DFT results

Compound, Space group, System, Functional, Remark, Result
fcc Ir Σ3(111)[1-10] symmetrical tilt grain boundary with N solute, -, "interstitial site of lowest energy, 1 impurity atom per 0.77 nm²", r2SCAN, this method missed its lab check, segregation energy relative to an interstitial site in bulk Ir (negative = favorable segregation) -0.08 eV
*Mo(NH2)Cl3 + *H → *Mo(NH2)Cl2 + *HCl over Mo/N-terminated β-phase Mo2N(001), -, -, r²SCAN+rVV10//rev-vdW-DF2, this method puts whole depositions too far uphill; may include the slab's own magnetism, reaction energy with each species adsorbed separately 2.47 eV
otherwise hydrogen-covered 4H-SiC(11-20), -, "reaction SiCl4(g) → SiCl3* + Cl* (dissociative adsorption; SiCl3 goes to the C atom and Cl to the Si atom) at two bonded surface atoms (bare Si and bare C), 1.07 nm² supercell", r²SCAN+rVV10, -, q_Bader of the reacting C atom at the TS -2.70 e; q_Bader of the reacting Cl atom at the TS -0.78 e
beta-gallium oxide, -, "C substitutional on O (CO), charge +3, spin 1/2, on the O site with 3 Ga at a mean 1.91 Å, about C1 symmetry, nucleus: O with 1 C at 1.37 Å and 2 Ga at 1.94 to 2.20 Å, 1.37 Å from the atom with the most spin", r²SCAN on HSE06 geometries, this charge is never the stable one, ¹⁷O quadrupolar coupling constant CQ -6.77 MHz; site spin magnetisation (Voronoi-cell integration) 0.077 electrons
bare C54-TiSi2(001), -, "C atom (bonded to 2 H, N and C; one of 4 alike) of intact adsorbed SiH2(NEt2)2, coverage 0.64 per nm²", RPBE ΔSCF on r²SCAN+rVV10 geometries, "its lab check passed, but had no case like this; the thin slab distorts; the surface is metastable, as it has a lower form; partly dissociated, with a bond stretched by over 18%", C 1s core-level binding energy relative to EF (calibrated against one experimental peak) 285.56 eV
bare (101)-oriented anatase TiO2 substrate, -, "ordered monolayer of the phosphonic acid C8H19O3P (R-PO(OH)2 → RPO3H* + H*, R = octyl, H* on a surface anion), 5.17 molecules/nm², 2 per cell", BEEF-vdW on rev-vdW-DF2 geometries, "not checked against measurements; protons moved, so the layer isn't quite the equation's product", monolayer formation energy per molecule from the uncoated substrate and the vapor (negative values favorable) -1.73 eV
amorphous Al2O3 with 7.2 OH per nm², -, "reaction O-[C3H9Si]* + AlMe3 → O-AlMe2* + [C3H9Si]Me (AlMe3 = trimethylaluminium) at a full inhibitor layer of (dimethylamino)trimethylsilane (bound by SiMe3(NMe2) + H* → SiC3H9* + C2H7N; 2.7 per nm²), 1.11 nm² cell", r²SCAN+rVV10, one patch of a glass that a learned potential made; the slab has a lower form, Bader partial charge on the reacting O atom in the transition-state structure -1.72 e; Bader partial charge on the reacting Si atom in the transition-state structure 2.95 e; Bader partial charge on the reacting Al atom in the transition-state structure 2.44 e; Bader partial charge on the reacting C atom in the transition-state structure -0.74 e
gas-phase DEA channel Ta(SH)5 + e⁻ → Ta(SH)4⁻ + SH, -, -, r²SCAN-D4//ωB97X-D3(BJ), not checked against measurements; a ground state's spin is unsure, thermodynamic threshold (T = 0 K) 1.24 eV
silanol-terminated (101) alpha-cristobalite SiO2 with 4.9 Q³ Si-OH sites per nm², -, "ordered monolayer of the aminosilane C16H34F3NSi (O-H* + R-SiMe2(NMe2) → O-SiMe2R* + HNMe2, R = 12,12,12-trifluorododecyl), 2.45 molecules/nm², 2 per cell", rev-vdW-DF2, not checked against measurements, monolayer formation energy per molecule from the uncoated substrate and the vapor (negative values favorable) -1.66 eV; reaction energy per unit area relative to the uncoated surface and gas-phase molecules (negative = favorable) -4.1 eV/nm²
decomposition of surface-bound CH3CHCHCCH to surface-bound CH3CCHCCH and hydrogen adatom on Mo(321), -, -, optB88-vdW//rev-vdW-DF2, not checked against measurements, reaction energy with each species adsorbed separately -0.68 eV
wurtzite cadmium sulfide, P63mc, O in an interstitial position (O_i), HSE06, a lower state may be missing; this method missed its lab check, trap level Et − Ev (+1/0) 0.64 eV; trap depth Ec − Et (+1/0) 1.59 eV
non-crystalline In–Ga–Zn oxide with [In]:[Ga]:[Zn] = 1:1:2, -, "Zn atom (bonded to 4 O; 3.11 Å from the defect) at interstitial H (charge +1; as a hydroxyl; nearest metals Zn at 2.2 Å, Zn at 2.5 Å, In at 2.6 Å, In at 2.8 Å and In at 2.8 Å)", HSE06 on r²SCAN geometries, such values missed their lab check; a learned potential made the glass, QCC C_Q for Zn-67 39.3 MHz